First-principles data

Q: What does ωB97X-D3(BJ) give for gaseous GeBr2I2⁻ (doublet, anion of: dibromodiiodogermane)?
A: The Hirshfeld charge q(Ge) is 0.14 e, the Hirshfeld charge on each Br atom is -0.26 e, the Hirshfeld charge on each I atom is -0.31 e, the unpaired spin population on germanium from Hirshfeld analysis is 0.23, the Hirshfeld spin density on each bromine atom is 0.08 and the Hirshfeld spin density on each iodine atom is 0.30.